[r2SCAN+U] rhombohedral MgTi2VO6 (magnesium titanium vanadium oxide) (R3), 600 K: frequency at 50% cumulative lattice thermal conductivity = 107 cm^-1, frequency at 90% cumulative lattice thermal conductivity = 242 cm^-1
[r²SCAN] AgSiF6 (P-1), at 300 K: frequency at 50% cumulative lattice thermal conductivity = 51 cm^-1, frequency at 90% cumulative lattice thermal conductivity = 248 cm^-1
[r2SCAN+U] Y3Fe2Al3O12 garnet, 600 K: frequency at 50% cumulative lattice thermal conductivity = 59 cm^-1, frequency at 90% cumulative lattice thermal conductivity = 171 cm^-1
[r2SCAN+U] rhombohedral Ba4LaMn3O12 (barium lanthanum manganese oxide) (R-3m), 300 K: frequency at 50% cumulative lattice thermal conductivity = 63 cm^-1, frequency at 90% cumulative lattice thermal conductivity = 294 cm^-1
[r2SCAN+U] rhombohedral B2 Mn1 O6 Si1 (R-3), 600 K: frequency at 50% cumulative lattice thermal conductivity = 123 cm^-1, frequency at 90% cumulative lattice thermal conductivity = 467 cm^-1
[r²SCAN] tetragonal LaNbO4 (lanthanum niobium oxide) (I4_1/a), 600 K: frequency at 50% cumulative lattice thermal conductivity = 64 cm^-1, frequency at 90% cumulative lattice thermal conductivity = 355 cm^-1
[r²SCAN] hexagonal Ag1 La3 Se7 Si1 (P6_3), 600 K: frequency at 50% cumulative lattice thermal conductivity = 33 cm^-1, frequency at 90% cumulative lattice thermal conductivity = 76 cm^-1
[r2SCAN+rVV10] monoclinic Mg1 P1 S1 Se2 (C2/m), 600 K: frequency at 50% cumulative lattice thermal conductivity = 41 cm^-1, frequency at 90% cumulative lattice thermal conductivity = 78 cm^-1
[r²SCAN] monoclinic O11 Tb2 Te4 (C2/c), 600 K: frequency at 50% cumulative lattice thermal conductivity = 40 cm^-1, frequency at 90% cumulative lattice thermal conductivity = 175 cm^-1
[r²SCAN] huntite-type NdAl3(BO3)4, 300 K: frequency at 50% cumulative lattice thermal conductivity = 105 cm^-1, frequency at 90% cumulative lattice thermal conductivity = 267 cm^-1
[r2SCAN+U] MnCrAsO6 (P42nm), at 300 K: frequency at 50% cumulative lattice thermal conductivity = 120 cm^-1, frequency at 90% cumulative lattice thermal conductivity = 269 cm^-1
[r2SCAN+rVV10] tetragonal Al2 P1 Sb1 (P-4m2), 600 K: frequency at 50% cumulative lattice thermal conductivity = 63 cm^-1, frequency at 90% cumulative lattice thermal conductivity = 138 cm^-1
[r2SCAN+U] rhombohedral MgZnMn2O6 (magnesium zinc manganese oxide) (R3), 600 K: frequency at 50% cumulative lattice thermal conductivity = 73 cm^-1, frequency at 90% cumulative lattice thermal conductivity = 244 cm^-1
[r²SCAN] Pd(SeO3)2 (P21/c), at 300 K: frequency at 50% cumulative lattice thermal conductivity = 50 cm^-1, frequency at 90% cumulative lattice thermal conductivity = 132 cm^-1
[r²SCAN] orthorhombic CaRuO4 (calcium ruthenium oxide) (Pbcn), 600 K: frequency at 50% cumulative lattice thermal conductivity = 66 cm^-1, frequency at 90% cumulative lattice thermal conductivity = 266 cm^-1
[r2SCAN+U] monoclinic AgCoF5 (silver cobalt fluoride) (C2/c), 300 K: frequency at 50% cumulative lattice thermal conductivity = 65 cm^-1, frequency at 90% cumulative lattice thermal conductivity = 338 cm^-1
[r²SCAN] monoclinic HgZnS2 (mercury zinc sulfide) (Cm), 300 K: frequency at 50% cumulative lattice thermal conductivity = 38 cm^-1, frequency at 90% cumulative lattice thermal conductivity = 120 cm^-1
[r2SCAN+rVV10] orthorhombic HgCdSe2 (mercury cadmium selenide) (Pmn2_1), 300 K: frequency at 50% cumulative lattice thermal conductivity = 34 cm^-1, frequency at 90% cumulative lattice thermal conductivity = 89 cm^-1
[r²SCAN] monoclinic La2ScRhO6 (lanthanum scandium rhodium oxide) (P2_1/c), 300 K: frequency at 50% cumulative lattice thermal conductivity = 49 cm^-1, frequency at 90% cumulative lattice thermal conductivity = 145 cm^-1
[r²SCAN] orthorhombic Sc2Te (scandium telluride) (Pnma), 600 K: frequency at 50% cumulative lattice thermal conductivity = 44 cm^-1, frequency at 90% cumulative lattice thermal conductivity = 97 cm^-1
[r²SCAN] full-Heusler Ru2TiGe, 600 K: frequency at 50% cumulative lattice thermal conductivity = 140 cm^-1, frequency at 90% cumulative lattice thermal conductivity = 219 cm^-1
[r2SCAN+U] tetragonal Cs4Mn2PdF12 (cesium manganese palladium fluoride) (I4_1/amd), 300 K: frequency at 50% cumulative lattice thermal conductivity = 30 cm^-1, frequency at 90% cumulative lattice thermal conductivity = 153 cm^-1
[r2SCAN+rVV10] SrCaZnSbAs (Cmc21), at 600 K: frequency at 50% cumulative lattice thermal conductivity = 46 cm^-1, frequency at 90% cumulative lattice thermal conductivity = 111 cm^-1
[r²SCAN] Ca5VN5 (Pbcm), at 600 K: frequency at 50% cumulative lattice thermal conductivity = 71 cm^-1, frequency at 90% cumulative lattice thermal conductivity = 249 cm^-1
[r2SCAN+U] monoclinic Cr1 O7 P2 Sr1 (P2_1/c), 600 K: frequency at 50% cumulative lattice thermal conductivity = 56 cm^-1, frequency at 90% cumulative lattice thermal conductivity = 223 cm^-1
[r²SCAN] IrPTe (P21/c), at 600 K: frequency at 50% cumulative lattice thermal conductivity = 89 cm^-1, frequency at 90% cumulative lattice thermal conductivity = 132 cm^-1
[r2SCAN+U] pseudobrookite Fe2TiO5, 600 K: frequency at 50% cumulative lattice thermal conductivity = 71 cm^-1, frequency at 90% cumulative lattice thermal conductivity = 264 cm^-1
[r²SCAN] rhombohedral PdTiF6 (palladium titanium fluoride) (R-3), 300 K: frequency at 50% cumulative lattice thermal conductivity = 48 cm^-1, frequency at 90% cumulative lattice thermal conductivity = 124 cm^-1
[r²SCAN] Ba2SrTeO6 (R-3), at 300 K: frequency at 50% cumulative lattice thermal conductivity = 132 cm^-1, frequency at 90% cumulative lattice thermal conductivity = 418 cm^-1
[r²SCAN] PrRhO3 (Pnma), at 300 K: frequency at 50% cumulative lattice thermal conductivity = 71 cm^-1, frequency at 90% cumulative lattice thermal conductivity = 202 cm^-1
[r2SCAN+U] monoclinic Co2 Ni1 O4 Si1 (Cm), 300 K: frequency at 50% cumulative lattice thermal conductivity = 65 cm^-1, frequency at 90% cumulative lattice thermal conductivity = 147 cm^-1
[r²SCAN] K3ZrIr2O9 (P63/mmc), at 600 K: frequency at 50% cumulative lattice thermal conductivity = 65 cm^-1, frequency at 90% cumulative lattice thermal conductivity = 180 cm^-1